First-principles data

Crystal  System  Functional  Remark  Binding energy per atom relative to isolated adatoms (positive = bound) [eV]  Energy per atom above the bulk-metal reference [eV]  Mean adsorption energy per atom relative to free atoms (positive = exothermic) [eV]  Splitting energy into 4-atom + 2-atom adsorbed clusters [eV]  Splitting energy into 3-atom + 3-atom adsorbed clusters [eV]
a 6-atom Cu cluster on α-cristobalite SiO2(101) with 4.9 Si-H per nm²  lowest form found, unreacted with the surface  r2SCAN+rVV10  this method missed its lab check; rests on an intact structure that is metastable against reacting with the surface  2.09  1.70  2.44  2.84  4.15